* GaB3N2As2 (Pmm2): HSEsol calculated band gap 0.86 eV
* MgZn4O5 (R-3m), -1.5% biaxial strain in the (0001) plane, other dimensions held: r2SCAN calculated band gap 2.18 eV [expt.: Zn0.8Mg0.2O (alloy, wurtzite, P63mc): optical gap 3.75 eV (film, 300 K, nominal composition, Mg fraction 0.1725 by EDX, Tauc plot of absorption)]